Calculated properties

Cr₅Ge [P4/nmm], ISPIN = 1 by r2SCAN meta-GGA → density ρ 7.89 g/cm3, E_coh per atom 3.32 eV/atom, electronic density of states at the Fermi level N(E_F) 0.829 per eV per atom
Ca₃TbAlTi₃O₁₂ [Pc] by HSE06 hybrid DFT → average volume per atom 10.8 Å^3/atom
Co₄Si₃ [P2₁] by r2SCAN meta-GGA (remark: the magnetic order is undecided) → magnetization M 0.34 μ_B/atom
Y2TiSnO6 [Ima2] by r2SCAN+rVV10 → calculated minimum direct band gap 1.91 eV